Calculated properties

compound; system; theory; shortest bond from adsorbate H to surface Ni [Å]; shortest bond from adsorbate H to surface Al [Å]
atomic H adsorbed on Al/Ni-terminated NiAl(110) precovered with 3.0 (EtCp) per nm²; periodic surface cell of 1.64 square nanometres; rev-vdW-DF2; 1.69; 1.99